First-principles data

[HSE06 hybrid DFT] Zr2Cu4ZnAl (P-3m1, #164): formation energy = -0.29 eV atom⁻¹